Simulation summary

According to BEEF-vdW on rescaled rev-vdW-DF2 geometries, a layer of atomic F on the ferromagnetic Co(0001) surface (10.5 F atoms per nm²) (remark: the same calculation in rev-vdW-DF2 missed its lab check on pure metals; metastable, as a structure with another adatom moved lies lower) has a mean adsorption energy per F atom, F taken from gaseous HF minus ½ H2, negative if exothermic of -0.39 eV.

At the RPBE on rescaled rev-vdW-DF2 geometries level, atomic F adsorbed as a layer on the Ni- and Si-terminated (010) face of NiSi (b<a<c, F areal density 10.4 nm⁻²) (remark: the same calculation in rev-vdW-DF2 missed its lab check on pure metals; metastable, as a structure with a displaced host atom lies lower) shows a mean adsorption energy per F atom, F taken from gaseous HF minus ½ H2, negative if exothermic of -0.97 eV.

According to BEEF-vdW on rescaled rev-vdW-DF2 geometries, a layer of atomic F on the Mo(100) surface (10.1 F atoms/nm²) (remark: the same calculation in rev-vdW-DF2 missed its lab check on pure metals) has a mean adsorption energy per F atom, F taken from gaseous HF minus ½ H2, negative if exothermic of -1.56 eV.

At the r2SCAN+rVV10 on rescaled rev-vdW-DF2 geometries level, a layer of atomic F on the Si-terminated TaSi2(10-12) surface (9.8 F atoms/nm²) (remark: the same calculation in rev-vdW-DF2 missed its lab check on pure metals; the layer reconstructs the surface, and other reconstructions may be lower; metastable, as a structure with a displaced host atom lies lower) shows a mean adsorption energy per F atom, F taken from gaseous HF minus ½ H2, negative if exothermic of -1.30 eV.

At the RPBE on rescaled rev-vdW-DF2 geometries level, a layer of atomic F on the N-terminated ε-TaN(10-11) surface (4.8 F atoms per nm²) (remark: the same calculation in rev-vdW-DF2 missed its lab check on pure metals) shows a mean adsorption energy per F atom, F taken from gaseous HF minus ½ H2, negative if exothermic of -2.01 eV.

At the rev-vdW-DF2 level, a layer of atomic F on the Si/Ti-terminated C54-TiSi2(131) surface (axes a < b < c, 5.4 F atoms/nm²) (remark: this method missed its lab check on pure metals) shows a mean adsorption energy per F atom, F taken from gaseous HF minus ½ H2, negative if exothermic of -1.55 eV.

At the rev-vdW-DF2 level, a layer of atomic F on the Mo/Si-terminated tetragonal MoSi2(110) surface (5.6 F atoms per nm²) (remark: this method missed its lab check on pure metals) shows a mean adsorption energy per F atom, F taken from gaseous HF minus ½ H2, negative if exothermic of -0.98 eV.